Calculated properties

1. amorphous InGaZnO4, O atom (bonded to 1 In, 1 Ga and 2 Zn; 3.75 Å from the defect) at an O vacancy (charge 0; the missing O was bonded to 3 In and 1 Ga; nearest metals In at 1.9 Å, In at 2.0 Å, In at 2.5 Å, Ga at 2.5 Å and Ga at 2.9 Å): LAK on r²SCAN geometries (remark: such values missed their lab check; a learned potential made the glass) nuclear quadrupole coupling constant C_Q of ¹⁷O 2.89 MHz